r2SCAN meta-GGA predicts that CrScC2 in P6_3/mmc, No. 194 has an energy of formation of -0.4 eV/atom.